Computed values

Ba1 O13 Ti6 (1 1 1) surface (#2) / DFT-r2SCAN / surface energy per unit area 0.87 J/m^2